Simulation summary

With r2SCAN+rVV10, we obtain for C replacing N at the 180° (10-10) DW in wurtzite-phase AlN (zigzag inversion domain wall IDB*, defect charge -1, one defect in every 185 Å² of wall plane) a shortest bond length of C at its most favourable position at the domain wall of 1.87 Å, a Bader charge on C at the lowest-energy domain-wall site of -3.10 e, a smallest C bond length, lower-energy domain of 1.88 Å and a Bader charge on C in the energetically favored domain of -3.09 e.

With r2SCAN+rVV10, we obtain for an Si_Al–C_N complex at the 180° domain wall lying in the (21-30) plane of wurtzite AlN (stepped IDB* (a kink each 2½ cells), propagating through movement of those kinks, net defect charge 0, defect coordinates (0.333, 0.667, 0) and (-0.333, 0.333, 0) referred to the cell of the nonpolar parent phase, one defect in each 82 Å² of wall) a smallest C bond length, lower-energy domain of 1.78 Å and a Bader charge on C in the energetically favored domain of -3.05 e.